DFT results

PBEsol ΔSCF on r²SCAN+rVV10 geometries predicts that a surface Hf atom (bonded to 4 O and 2 F, and to N of the adsorbate; 0.9 Å below the adsorbate-free surface's top heavy atom; one of 2 alike) beside intact adsorbed HfCp(NMe2)3 on fluorinated (001) surface of monoclinic HfO2 with a bridging F coverage of 7.6 nm⁻² (coverage 0.95 per nm²) (remark: its lab check passed, but had no case like this; one of several forms of this termination; the surface is metastable, as it has a lower form; its calibration, in a metal, may not carry over; less sure for a transition metal in a compound) has a core-level Hf 4f7/2 binding energy (from the vacuum level of the adsorbate-free surface, calibrated to one measured line) of 22.11 eV.